First-principles data

Within HSE06@PBE, ordered Sn<sub>0.5</sub>Ge<sub>0.5</sub>S (space group #11) is found to have a theoretical band gap of 1.25 eV.